Computed values

| crystal | space group | system | functional | remark | result |
|---|---|---|---|---|---|
| amorphous In-Ga-Zn oxide (In:Ga:Zn = 2:1:1) | - | O atom (neighbours Ga at 1.90 Å (which has 4 O), In at 2.11 Å (4 O), In at 2.17 Å (5 O); 2.47 Å from the defect) at an O vacancy (charge +1; the missing O was bonded to 3 In and 1 Zn; nearest metals In at 2.1 Å, Zn at 2.2 Å, In at 2.2 Å, In at 2.6 Å and Ga at 3.3 Å) | LAK on r2SCAN geometries | not checked against measurements; a learned potential made the glass; it may ionize in a larger cell; this form is never the stable one in HSE06 | ¹⁷O isotropic hyperfine coupling constant -90.0 MHz; smallest-magnitude principal value of the ¹⁷O hyperfine tensor -84.0 MHz; ¹⁷O hyperfine principal value (intermediate in magnitude) -85.0 MHz; principal value of A(¹⁷O) with the largest magnitude -101 MHz |
| three-coordinate P bonded to three O atoms in place of a dangling-bond Si near the boundary between SiO2 and the ±(0001) faces of 4H-SiC | - | 4.6 Å into a-SiO2 from interface 1 (a-SiO2 on Si-face (0001) 4H-SiC) | r2SCAN meta-GGA | one site in one model; shallow levels aren't counted | equilibrium defect charge for any Fermi-level position in the band gap of 4H-SiC 0.00 e |
| amorphous In-Ga-Zn oxide (In:Ga:Zn = 1:1:4) | - | Zn atom (bonded to 4 O; 3.81 Å from the defect) at an O vacancy holding two H (charge 0; as two H on metals; the missing O was bonded to 1 Ga and 2 Zn; nearest metals Zn at 1.8 Å, Zn at 1.9 Å, Ga at 2.4 Å, Zn at 3.3 Å and Ga at 3.3 Å) | r2SCAN meta-GGA | not checked against measurements; a learned potential made the glass; with the core hole its sign may differ | initial-state zinc 1s core-electron binding energy minus its mean value in the film without defects 0.17 eV; initial-state zinc 1s core-electron binding energy minus that of the same atom without the defect 0.04 eV |
| Zn/Hf co-substituted wurtzite GaN with cation-site fractions of 8.33% Zn and 8.33% Hf | - | (0001) layer biaxially strained by 0%, one Ga40Zn4Hf4N48 quasirandom cell, no configurational averaging | r2SCAN meta-GGA | not checked against measurements | lattice parameter a 3.227 angstrom; lattice constant c 5.203 angstrom |
| the first transition state in the aqueous cleavage of the Si-N bond of Si(NHSiH3)2(NH2)-NHSiH3 (a cluster model of silicon nitride) by HF2⁻ | - | 3 further explicit waters, etchant at 1 mol/L, associative path; at this point: Si-F forms | ωB97M-V/SMD//B3LYP-D4 | - | Si-N WBO (bond to leaving group) 0.82; intrinsic atomic orbital (IAO) charge on the Si center 1.75 e; IAO charge on the leaving N -1.17 e; WBI of the forming Si–F bond 0.14 |
| thermal ALD cycle WOCl4 → purge → SiH3N(CH3)2 → purge for WSi2 on Si-terminated WSi2(112) of the tetragonal phase | - | doses: 10 Pa for 2 s then 100 Pa for 10 s, with 5 s purges | a mean-field microkinetic model on r2SCAN+rVV10//rev-vdW-DF2 (worse than guessing on published processes) | this model missed its lab check; some by-products' volatility is assumed; saturation is unsure, as dense layers rebuild the surface; no growth of WSi2, with solid SiO2 favoured; that may be false, as this functional puts deposition too far uphill; not yet steady | net Si loading per cycle at T = 300 °C 0.038 atoms/nm²; net W loading per cycle at T = 300 °C 0.019 atoms/nm² |
| rearranged fluorinated rutile TiO2(110) with F at terminal and bridging sites, after HF adsorption to a coverage of 7.0 nm⁻² | - | 1.15 nm² slab cell | RPBE//r2SCAN+rVV10 | a rebuilt layer, which a real surface needn't reach; sensitive to the slab's thickness | vacuum potential energy step change from the unmodified surface, relative to the deep-slab potential -0.36 eV |
| Zn at the Σ13 (510)[001] symmetric tilt grain boundary in bcc Mo | - | one solute atom per 0.76 nm² | r2SCAN meta-GGA | only its sign was checked against measurements | solute-induced change in the work of separation per solute atom in the Rice-Wang model, lowest-energy site on either fracture surface (negative = embrittling) -1.25 eV; change in work of separation per unit area (solute at its most stable site on either fracture surface) -0.26 J/m^2 |
| monoclinic Ga2O3 | - | manganese-on-gallium substitution, 4i Wyckoff site, 6 O neighbours, mean distance 2.00 Å | HSE06 hybrid DFT | a charge may not be stable; the carriers may be the host's own; this method missed its lab check | highest stable defect charge state 2 e |
| cubic Ta | No. 229 | free-standing [100] NW (diameter 1.32 nm), 25-atom repeat unit | r2SCAN meta-GGA | magnetic here, unlike the bulk, perhaps spuriously; functionals differ widely on its moments | largest local magnetic moment on any atom 0.13 μ_B; minimum atomic magnetic moment m_min (negative when opposite to the largest moment) 0.01 μ_B; net total of the atom-resolved magnetic moments (25-atom cell) 1.08 μ_B |
| cubic W | No. 229 | F–vacancy complex, F neighboring 5 W, incl. vacancy formation, μ_F from HF with H2 as product | PBEsol on rescaled r2SCAN geometries | not checked against measurements | solution energy without ZPE correction 5.00 eV; energy of dissolution (r2SCAN ZPVE included) 4.92 eV |
| GaN | - | nitrogen monovacancy complexed with an arsenic-on-nitrogen substitution, charge 0, spin 1/2, about Cs symmetry, nucleus: As with 4 Ga at 2.27 to 2.31 Å, part of the defect, 3.56 Å from the atom with the most spin | PBEsol on HSE06 geometries | the isotropic part lacks core polarization; in a test radical the isotropic part was over 25% off the all-electron value | isotropic part of the ⁷⁵As hyperfine interaction -12.4 MHz; ⁷⁵As anisotropic hyperfine constant b (A∥ = a + 2b) -1.00 MHz |
| WSSe on MoSe2 (bilayer, AbA BcB, Se-W-S bottom to top) | - | sites labeled bottom to top, uppercase for anions and lowercase for cations, strained to the same lattice parameter | r2SCAN+rVV10 | not checked against measurements | energy of the valence band top at the Gamma point measured from the vacuum level above -5.857 eV; VBM weight on layer 1 from the bottom 14 %; VBM weight on layer 2 from the bottom 86 %; CB edge position (0.55 of the way from the zone centre to K) vs. top vacuum level -4.586 eV; layer-resolved CBM weight (layer 1, numbered bottom to top) 87 %; layer-resolved CBM weight (layer 2, numbered bottom to top) 13 % |
| electron-induced dipolar dissociation of gaseous IrHCl3 into H⁻ and IrCl3⁺ | - | - | PBE0-D3(BJ)//ωB97X-D3(BJ) | not checked against measurements; a ground state's spin is unsure | 0 K thermochemical limit for the reaction 11.39 eV |
| gas-phase dissociation MoCp2⁻ → MoCp⁻ + Cp | - | - | ωB97M-V//ωB97X-D3(BJ) | not checked against measurements | D(0 K) 4.94 eV |
| orthorhombic Ni5Al3 | No. 65 | cell chosen so that a < b | HSE06 hybrid DFT | not checked against measurements; this method has a lower state, which isn't used | ballistic-limit conductance per cross-sectional area, current crossing the (001) plane 0.597 ×10¹⁵ S/m²; ballistic-limit conductance per cross-sectional area, current crossing the (100) plane 0.682 ×10¹⁵ S/m²; ballistic-limit conductance per cross-sectional area, current crossing the (010) plane 0.445 ×10¹⁵ S/m²; ballistic-limit conductance per cross-sectional area, current crossing the (110) plane 0.592 ×10¹⁵ S/m²; ballistic-limit conductance per cross-sectional area, current crossing the (101) plane 0.607 ×10¹⁵ S/m²; ballistic-limit conductance per cross-sectional area, current crossing the (011) plane 0.582 ×10¹⁵ S/m² |